| compound | space group | functional | remark | formation energy [eV per atom] |
|---|---|---|---|---|
| Al1 Au5 | P-62m | HSE06 | doubtful: it includes the strain energy of another functional's geometry | -0.15 |